DFT results

Crystal & Symmetry & Case & Functional & Remark & Result \\
\hline
InNbF6 & R-3, #148 & - & HSE06 under pressure (with r²SCAN's cells and pressures) & - & derivative of the minimum direct HSE06 bandgap with respect to ln V 5.92 eV \\
Cu2MgO4 & Fd-3m & - & r²SCAN+rVV10 & - & total magnetic moment per atom 0.57 μ_B/atom \\
Ba2InOsO6 & Fm-3m, #225 & - & r2SCAN & - & total magnetic moment per atom 0.00 μ_B/atom \\
KMgBi & P4/nmm, #129 & - & PBE & - & total magnetic moment per atom 0.00 μ_B/atom \\
Mg4ZnO5 & R-3m, #166 & - & r²SCANh & - & average volume per atom 9.3 Å^3/atom \\
MgFe3Ge2 & P6/mmm, #191 & - & PBE & - & ΔHf -0.06 eV atom⁻¹ \\
double perovskite Pr2CoRuO6 & - & double counting: fixed, kelvin: 600 & PBEsol+DMFT at 600 K with a fixed double counting, paramagnetic & 4f levels left out; 4f moments left out & band gap of the paramagnetic state from DMFT 0.3 eV; largest screened local moment along one axis from paramagnetic DMFT 2.7 Bohr magnetons; maximum root-mean-square z component of the instantaneous local moment in DMFT 2.78 Bohr magnetons \\
CsMn4As3 & P4/mmm, #123 & - & PBE & - & total magnetic moment per atom 0.00 μ_B/atom \\
SrBe2(PO4)2 & R3 & - & r2SCAN & - & average volume per atom 12.8 Å^3/atom \\
Be4Cl3F5 & P1, #1 & - & r2SCAN & - & total magnetic moment per atom 0.00 μ_B/atom \\
Sr2MgWO6 & C2/m, #12 & - & r2SCAN & - & average volume per atom 12.4 Å^3/atom \\
ZrSbO3F3 & R3 & - & r2SCAN & - & density 4.43 g/cm3; energy above the lowest-energy combination of other phases 85 meV/atom; energy of cohesion 5.21 eV atom⁻¹ \\